Simulation summary

C2 Tb1 W1 [#62], (101) slab, outermost layer Tb, subsurface C and Tb / r2SCAN meta-GGA / direction-averaged surface stress (tensile positive): -3.2 N/m
As1 La1 Te1 [#62], (101) slab, outermost layer LaTe, subsurface Te / r2SCAN+rVV10 / direction-averaged surface stress (tensile positive): 0.5 N/m
Cr3 In2 O8 [#12], (100) slab, outermost layer In, subsurface 2 O / r2SCAN meta-GGA / direction-averaged surface stress (tensile positive): -3.5 N/m
Bi1 Ti2 [#139], (101) slab, outermost layer half a layer of Ti, subsurface Bi / r2SCAN meta-GGA / direction-averaged surface stress (tensile positive): 0.5 N/m